Simulation summary

HSE run on TiCrNiAl (space group F-43m) finished: largest single-site spin moment (m_max) = 3.727 Bohr magnetons
HSE run on tetragonal DyVO₄ (space group I4₁/amd) finished: largest single-site spin moment (m_max) = 4.940 Bohr magnetons [experiment: ordered moment = 9 μB (for Dy, 1.85 K)]